Computed values

the reaction CH2CC* + O* → CHCC* + OH* on Ni(111); harmonic transition-state theory on rev-vdW-DF2 (remark: this method missed its lab check on barriers); log10 of the site-normalized forward rate constant in s⁻¹ at unit coverages, 200 °C 0.3; log10 of the site-normalized forward rate constant in s⁻¹ at unit coverages, 300 °C 2.5; log10 of the site-normalized forward rate constant in s⁻¹ at unit coverages, 400 °C 4.1; log10 of the backward rate constant in site⁻¹ s⁻¹ at 300 °C and unit coverages 5.7
the reaction Si3H8* → SiH3SiH2* + SiH3* on Si-terminated PtSi(011) (axes b < a < c); harmonic transition-state theory on r2SCAN+rVV10//rev-vdW-DF2 (remark: the same calculation in rev-vdW-DF2 missed its lab check on barriers); log10 of the forward rate constant in s⁻¹ at 200 °C 7.0; log10 of the forward rate constant in s⁻¹ at 300 °C 7.9; log10 of the forward rate constant in s⁻¹ at 400 °C 8.6; log10 of the backward rate constant in site⁻¹ s⁻¹ at 300 °C and unit coverages -7.9; log10 γ at 300 °C, γ = reaction probability per gas-surface collision -4.3
Al(CH₃)₃Br_ad → Al(CH₃)₃_ad + Br_ad on Al-terminated γ-TiAl (110); harmonic transition-state theory on rev-vdW-DF2 (remark: this method missed its lab check on barriers; only an estimate, as no saddle converged); log10 of the forward rate constant in s⁻¹ at 200 °C 9.3; log10 of the forward rate constant in s⁻¹ at 300 °C 10.0; log10 of the forward rate constant in s⁻¹ at 400 °C 10.4; log10 of the backward rate constant in site⁻¹ s⁻¹ at 300 °C and unit coverages 8.0
reaction MoCp2Cl2* + B* → MoCp2Cl* + BCl* on Mo(110); harmonic transition-state theory on RPBE//rev-vdW-DF2 (remark: the barrier may be far too high, as the path may not begin at the reactant's lowest pose); log10 of the site-normalized forward rate constant in s⁻¹ at unit coverages, 200 °C -0.5; log10 of the site-normalized forward rate constant in s⁻¹ at unit coverages, 300 °C 1.9; log10 of the site-normalized forward rate constant in s⁻¹ at unit coverages, 400 °C 3.6; log10 of the backward rate constant in site⁻¹ s⁻¹ at 300 °C and unit coverages -17.2
Ti(CH₃)* dissociation into Ti(CH₂)* and H* on the Si-terminated C49-TiSi₂(021) surface (a < c < b); harmonic transition-state theory on r2SCAN+rVV10//rev-vdW-DF2 (remark: the same calculation in rev-vdW-DF2 missed its lab check on barriers; the barrier may be too low, as DFT didn't follow the whole path); log10 of the forward rate constant in s⁻¹ at 200 °C 3.8; log10 of the forward rate constant in s⁻¹ at 300 °C 5.3; log10 of the forward rate constant in s⁻¹ at 400 °C 6.4; log10 of the backward rate constant in site⁻¹ s⁻¹ at 300 °C and unit coverages 5.2
reaction MoOCl4* + SiH3* → MoOCl3* + SiH3Cl* on Mo/Si-terminated tetragonal MoSi2(110); harmonic transition-state theory on r2SCAN+rVV10//rev-vdW-DF2 (remark: the same calculation in rev-vdW-DF2 missed its lab check on barriers; the barrier may be too low, as DFT didn't follow the whole path); log10 of the site-normalized forward rate constant in s⁻¹ at unit coverages, 200 °C 9.7; log10 of the site-normalized forward rate constant in s⁻¹ at unit coverages, 300 °C 10.2; log10 of the site-normalized forward rate constant in s⁻¹ at unit coverages, 400 °C 10.6; log10 of the backward rate constant in site⁻¹ s⁻¹ at 300 °C and unit coverages 4.3
reaction Ti(NH3)CpCl2* → Ti(NH2)CpCl2* + H* on N/Ti-terminated TiN(100); harmonic transition-state theory on optB88-vdW//rev-vdW-DF2 (remark: the same calculation in rev-vdW-DF2 missed its lab check on barriers); log10 of the forward rate constant in s⁻¹ at 200 °C 3.8; log10 of the forward rate constant in s⁻¹ at 300 °C 5.2; log10 of the forward rate constant in s⁻¹ at 400 °C 6.2; log10 of the backward rate constant in site⁻¹ s⁻¹ at 300 °C and unit coverages -0.7
CCHCH₂CCCHCHC(ads) → CCH₂CHC(ads) + CCHCHC(ads) on Ru(0001); harmonic transition-state theory on r2SCAN+rVV10//rev-vdW-DF2 (remark: the same calculation in rev-vdW-DF2 missed its lab check on barriers; close to its periodic image, so may depend on the cell's size); log10 of the forward rate constant in s⁻¹ at 200 °C 4.2; log10 of the forward rate constant in s⁻¹ at 300 °C 5.8; log10 of the forward rate constant in s⁻¹ at 400 °C 6.9; log10 of the backward rate constant in site⁻¹ s⁻¹ at 300 °C and unit coverages 0.0
reaction Rh(C2H4)2(acac)* + O* → Rh(C2H4)2* + CH3C(O)2CHC(CH3)O* on Rh(211), acac: acetylacetonate; harmonic transition-state theory on optB88-vdW//rev-vdW-DF2 (remark: the same calculation in rev-vdW-DF2 missed its lab check on barriers; only an estimate, as no saddle converged); log10 of the site-normalized forward rate constant in s⁻¹ at unit coverages, 200 °C 6.5; log10 of the site-normalized forward rate constant in s⁻¹ at unit coverages, 300 °C 7.8; log10 of the site-normalized forward rate constant in s⁻¹ at unit coverages, 400 °C 8.7
loss of one O atom from adsorbed MoO₂Cl to the surface, forming MoOCl* and O*, on Si-terminated Mo₅Si₃(110); harmonic transition-state theory on RPBE//rev-vdW-DF2 (remark: the saddle has no imaginary mode on a rigid slab); log10 of the forward rate constant in s⁻¹ at 200 °C 12.7; log10 of the forward rate constant in s⁻¹ at 300 °C 12.9; log10 of the forward rate constant in s⁻¹ at 400 °C 13.1; log10 of the backward rate constant in site⁻¹ s⁻¹ at 300 °C and unit coverages 10.0
CH₃C(O)NCH₂* + O* → CH₃C(O)NCH* + OH* on Cu(111); harmonic transition-state theory on RPBE//rev-vdW-DF2; log10 of the site-normalized forward rate constant in s⁻¹ at unit coverages, 200 °C 4.3; log10 of the site-normalized forward rate constant in s⁻¹ at unit coverages, 300 °C 5.9; log10 of the site-normalized forward rate constant in s⁻¹ at unit coverages, 400 °C 7.0; log10 of the backward rate constant in site⁻¹ s⁻¹ at 300 °C and unit coverages 6.9
the reaction Al(CH3CH(CH2)CH3)3Cl* + TiCpCl2* → Al(CH3CH(CH2)CH3)2Cl* + Ti(CH3CH(CH2)CH3)CpCl2* on Al-terminated Al3Ti(110); harmonic transition-state theory on optB88-vdW//rev-vdW-DF2 (remark: the same calculation in rev-vdW-DF2 missed its lab check on barriers; further bonds break past the saddle); log10 of the site-normalized forward rate constant in s⁻¹ at unit coverages, 200 °C -6.9; log10 of the site-normalized forward rate constant in s⁻¹ at unit coverages, 300 °C -3.6; log10 of the site-normalized forward rate constant in s⁻¹ at unit coverages, 400 °C -1.4; log10 of the backward rate constant in site⁻¹ s⁻¹ at 300 °C and unit coverages 1.9
loss of one H atom from adsorbed NH₂ to the surface, forming NH* and H*, on Si-terminated CoSi₂(111); harmonic transition-state theory on RPBE//rev-vdW-DF2; log10 of the forward rate constant in s⁻¹ at 200 °C -1.1; log10 of the forward rate constant in s⁻¹ at 300 °C 1.4; log10 of the forward rate constant in s⁻¹ at 400 °C 3.2; log10 of the backward rate constant in site⁻¹ s⁻¹ at 300 °C and unit coverages 7.3
the reaction cyclo[C(CH2CH3)(O)CHCCHCH]* → CH3CH2C(O)CHCCHCH* on Ir(211); harmonic transition-state theory on r2SCAN+rVV10//rev-vdW-DF2 (remark: the same calculation in rev-vdW-DF2 missed its lab check on barriers); log10 of the forward rate constant in s⁻¹ at 200 °C 5.0; log10 of the forward rate constant in s⁻¹ at 300 °C 6.5; log10 of the forward rate constant in s⁻¹ at 400 °C 7.6; log10(k_−1/s⁻¹), reverse step, T = 300 °C -4.1
the reaction C2H4* + O* → CH2CH* + OH* on Pt(111); harmonic transition-state theory on RPBE//rev-vdW-DF2; log10 of the site-normalized forward rate constant in s⁻¹ at unit coverages, 200 °C -1.2; log10 of the site-normalized forward rate constant in s⁻¹ at unit coverages, 300 °C 1.2; log10 of the site-normalized forward rate constant in s⁻¹ at unit coverages, 400 °C 3.0; log10 of the backward rate constant in site⁻¹ s⁻¹ at 300 °C and unit coverages 1.9
cyclo[CH(SiCl)CHCHCHCH]* → cyclo[CH(Si)CHCHCHCH]* + Cl* on the Si-terminated (111) surface of NiSi₂; harmonic transition-state theory on optB88-vdW//rev-vdW-DF2 (remark: the same calculation in rev-vdW-DF2 missed its lab check on barriers); log10 of the forward rate constant in s⁻¹ at 200 °C 7.0; log10 of the forward rate constant in s⁻¹ at 300 °C 8.0; log10 of the forward rate constant in s⁻¹ at 400 °C 8.7; log10 of the backward rate constant in site⁻¹ s⁻¹ at 300 °C and unit coverages 7.3